## aluminum nitride (AlN), complex formed by germanium on the aluminum site and scandium on the aluminum site (Ge_Al–Sc_Al), charge 0, spin 1/2, about C1 symmetry, nucleus: Al with 4 N at 1.88 to 1.90 Å, 5.23 Å from the atom with the most spin
PBEsol on HSE06 geometries results
remark: this charge is never the stable one
²⁷Al nuclear quadrupole coupling constant (NQCC): 1.71 MHz
Voronoi atomic spin population ρ: 0.005 electrons